Calculated properties

| Compound | Space group | Theory | Pressure coefficient of the band gap dE_g/dP [meV/GPa] | Theoretical band gap volume deformation potential [eV] | Theoretical logarithmic volume derivative of the minimum direct bandgap [eV] | Bulk modulus [GPa] |
|---|---|---|---|---|---|---|
| Ba1 F1 Mg1 Sb1 | P4/nmm | r2SCAN+rVV10 | -4.6 | 0.20 | 0.20 | 43.1 |